Formula, Symmetry, Case, Functional, Remark, Result
one Cr atom on free-standing 1L 1H-MoS2 with a 21.8°-misoriented 5-7 tilt boundary with Mo-Mo bonds, -, -, RPBE on r²SCAN+rVV10 geometries, the same calculation in r2SCAN+rVV10 missed its lab check, "depth of the deepest binding site below the free-atom energy (positive if bound) 2.73 eV; saddle-point energy for passing through, measured from the free-atom limit -1.99 eV; relative energy of the deepest site (zero: adatom on pristine sheet) -1.90 eV; ΔE_TS for passing through the sheet (ref. adatom on pristine sheet) -1.16 eV"
one Pd atom on free-standing monolayer h-BN with a six-atom hole (one ring), -, -, HSE06+rVV10 on r²SCAN+rVV10 geometries, the same calculation in r2SCAN+rVV10 missed its lab check, depth of the deepest binding site below the free-atom energy (positive if bound) 5.29 eV; relative energy of the deepest site (zero: adatom on pristine sheet) -4.30 eV
Ru, "P63/mmc, no. 194", "pair of O atoms occupying interstitial sites, 96-site supercell, 1.95 Å apart, sharing 3 host neighbours, each O beside 4 Ru", r²SCAN, "not checked against measurements; the interaction reaches far, so further shells and periodic images may matter", binding energy of the complex (positive if association is favoured) -2.186 eV
"isolated Nb atom on defective free-standing ML 1T-ZrS2 (one V_S, upper S sublayer)", -, -, rev-vdW-DF2 on r²SCAN+rVV10 geometries, the same calculation in r2SCAN+rVV10 missed its lab check, "depth of the deepest binding site below the free-atom energy (positive if bound) 5.99 eV; saddle-point energy for passing through, measured from the free-atom limit -4.01 eV; relative energy of the deepest site (zero: adatom on pristine sheet) -0.21 eV; ΔE_TS for passing through the sheet (ref. adatom on pristine sheet) 1.78 eV"
Sn single atom on a free-standing 1H-MoS2 monolayer with a single O-for-S substitution in the top S layer, -, -, rev-vdW-DF2 on r²SCAN+rVV10 geometries, the same calculation in r2SCAN+rVV10 missed its lab check, "depth of the deepest binding site below the free-atom energy (positive if bound) 1.41 eV; saddle-point energy for passing through, measured from the free-atom limit 4.53 eV; relative energy of the deepest site (zero: adatom on pristine sheet) -0.20 eV; ΔE_TS for passing through the sheet (ref. adatom on pristine sheet) 5.74 eV"
"free-standing defect-free graphene with one W adatom, at 6% biaxial tensile strain", -, -, r²SCAN+rVV10, this method missed its lab check, "depth of the deepest binding site below the free-atom energy (positive if bound) 1.21 eV; saddle-point energy for passing through, measured from the free-atom limit 0.62 eV; energy of the W atom at its global minimum site, bulk W as reference 7.15 eV; formation energy of the pass-through transition state, referenced to bulk W 8.98 eV"
isolated Br atom on suspended monolayer h-BN with one N monovacancy, -, "the relaxed defect's two sides differ, and one is called the upper", RPBE-D3(0) on r²SCAN+rVV10 geometries, barely checked against measurements, E(host) + E(free atom) − E(host + atom) at the lowest-energy site 3.79 eV; energy relative to ½ Br2 (at its deepest site) -2.67 eV; energy relative to an adatom on the pristine sheet (at its deepest site) -3.31 eV
"free-standing defect-free graphene with one Cu adatom, at 6% biaxial tensile strain", -, -, RPBE on r²SCAN+rVV10 geometries, the same calculation in r2SCAN+rVV10 missed its lab check, "depth of the deepest binding site below the free-atom energy (positive if bound) 0.15 eV; saddle-point energy for passing through, measured from the free-atom limit 5.02 eV"
"one Co atom on free-standing monolayer h-BN with a single B vacancy, at 2% biaxial tension", -, -, rev-vdW-DF2 on r²SCAN+rVV10 geometries, the same calculation in r2SCAN+rVV10 missed its lab check, "depth of the deepest binding site below the free-atom energy (positive if bound) 8.55 eV; saddle-point energy for passing through, measured from the free-atom limit -8.01 eV; relative energy of the deepest site (zero: adatom on pristine sheet) -7.93 eV; ΔE_TS for passing through the sheet (ref. adatom on pristine sheet) -7.38 eV"
one Sc atom on free-standing graphene with a single C vacancy, -, -, RPBE on r²SCAN+rVV10 geometries, the same calculation in r2SCAN+rVV10 missed its lab check, "depth of the deepest binding site below the free-atom energy (positive if bound) 5.89 eV; saddle-point energy for passing through, measured from the free-atom limit -1.64 eV; relative energy of the deepest site (zero: adatom on pristine sheet) -5.03 eV; ΔE_TS for passing through the sheet (ref. adatom on pristine sheet) -0.78 eV"
isolated Ti atom on substrate-free single-layer h-BN with a 21.8° misorientation tilt boundary of pentagons and heptagons having homonuclear B-B bonds, -, -, r²SCAN+rVV10, this method missed its lab check, "depth of the deepest binding site below the free-atom energy (positive if bound) 1.41 eV; saddle-point energy for passing through, measured from the free-atom limit 1.01 eV; energy of the Ti atom at its global minimum site, bulk Ti as reference 3.47 eV; formation energy of the pass-through transition state, referenced to bulk Ti 5.88 eV; relative energy of the deepest site (zero: adatom on pristine sheet) -0.57 eV; ΔE_TS for passing through the sheet (ref. adatom on pristine sheet) 1.84 eV"
Pd adatom on free-standing 1L 1H-MoSe2 with a MoSe6 nanopore (one Mo and all six Se bonded to it absent), -, -, RPBE on r²SCAN+rVV10 geometries, the same calculation in r2SCAN+rVV10 missed its lab check; includes a lasting relaxation of the sheet; the empty opening is metastable, "depth of the deepest binding site below the free-atom energy (positive if bound) 4.19 eV; saddle-point energy for passing through, measured from the free-atom limit -3.74 eV; relative energy of the deepest site (zero: adatom on pristine sheet) -2.81 eV; ΔE_TS for passing through the sheet (ref. adatom on pristine sheet) -2.35 eV"
Al, Fm-3m, "N-S pair (interstitial N and S off-centre on a vacant Al site), 108-site supercell, 4.54 Å apart, sharing no host neighbours, N beside 4 Al, S beside 3 Al", PBEsol on rescaled r²SCAN geometries, "not checked against measurements; takes r2SCAN's k-mesh correction, which is too large for this functional; may include binding to the vacancy beside S; may not be converged with the k-mesh", binding energy of the complex (positive if association is favoured) 0.104 eV
"Pd adatom on freestanding pristine 1H-WSe2 monolayer, biaxially stretched by 6%", -, -, RPBE on r²SCAN+rVV10 geometries, the same calculation in r2SCAN+rVV10 missed its lab check, "depth of the deepest binding site below the free-atom energy (positive if bound) 1.56 eV; saddle-point energy for passing through, measured from the free-atom limit 0.35 eV"
"Co single atom on pristine 2D hexagonal bilayer SiO2, free-standing", -, -, HSE06+rVV10 on r²SCAN+rVV10 geometries, the same calculation in r2SCAN+rVV10 missed its lab check, "depth of the deepest binding site below the free-atom energy (positive if bound) -0.03 eV; saddle-point energy for passing through, measured from the free-atom limit 0.09 eV"
"one In atom on free-standing monolayer 1H-MoS2 with a 21.8° tilt boundary of pentagons and heptagons, with Mo-Mo bonds", -, -, HSE06+rVV10 on r²SCAN+rVV10 geometries, the same calculation in r2SCAN+rVV10 missed its lab check, "depth of the deepest binding site below the free-atom energy (positive if bound) 3.09 eV; saddle-point energy for passing through, measured from the free-atom limit -0.41 eV; relative energy of the deepest site (zero: adatom on pristine sheet) -1.60 eV; ΔE_TS for passing through the sheet (ref. adatom on pristine sheet) 1.07 eV"